DFT results

Q: What does r²SCAN give for NSc<sub>2</sub> [P6<sub>3</sub>/mmc]?
A: The E<sub>form</sub> is -1.4 eV atom⁻¹.

Task: estimate the HSE06+D3 result for Al<sub>2</sub>CsCuTe<sub>6</sub>Zn<sub>2</sub> [C222<sub>1</sub>].
Answer: E<sub>form</sub> -0.6 eV atom⁻¹

Task: estimate the r²SCAN result for Co6O7(OH)5 [P21/m].
Answer: E<sub>form</sub> -1.2 eV atom⁻¹

Q: What does r²SCAN give for CPt<sub>26</sub>Rh<sub>6</sub> [Pm-3m]?
A: The E<sub>form</sub> is 0.0 eV atom⁻¹.